Simulation summary

r2SCAN gives Rb2Au3 (Immm) a states at Fermi level with spin-orbit coupling of 0.20 per eV per atom.